Calculated properties

| Compound | Symmetry | System | Method | Result |
|---|---|---|---|---|
| LaYRh2In4 | C2/m | - | optPBE-vdW | density of states within about 0.4 eV of the Fermi energy 0.544 states/eV per atom |
| Ba4SbI5 | Immm | on the lattice of Ba4AsI5 | PBEsol | hole effective mass mh* harmonically averaged over directions 0.512 m_0 |